compound; case; method; remark; relaxed depth of the He that stays (below the host's highest atom, negative above it) [Å]; distance from the He that stays to the nearest W atom (after relaxing) [Å]; number of the slab's bonds left broken (between the atoms that remain, after relaxing)
clean (100) surface of tungsten; one impact of a neutral 15 eV He atom, incident along the normal, on a line that passes 1.45 Å from W at the top and 1.35 Å from W 1.5 Å below the top, slab at 0 K; PBEsol molecular dynamics; "not checked against measurements; the slab relaxed to another structure in this functional; one trajectory, not a mean"; 8.2; 1.84; 0.00